First-principles data

r2SCAN with HSE06 band edges gives a S_N center in Ca3N3V (space group Cmcm, No. 63) (Wyckoff site 8g, x = 0.19, y = 0.62, z = 0.25, growth conditions minimizing the defect's E_form) a defect formation energy of the +1 charge state for E_F at the valence band edge of 0.82 eV. r2SCAN with HSE06 band edges gives interstitial Al in chalcopyrite AgAlS2 (space group I-42d) (in the growth that favours it most) a defect formation energy of the +3 charge state for E_F at the valence band edge of -1.05 eV.